## Co4Ni3Cu (space group P2/m), -2% uniaxial strain along [010]
EAM (force field) results
strain-induced change in total energy: 3.046 meV atom⁻¹
applied uniaxial stress (σ > 0 for tension): -4.573 GPa

## Mg5Lu (space group P4/mmm)
rSCAN results
calculated band gap: 0.0 eV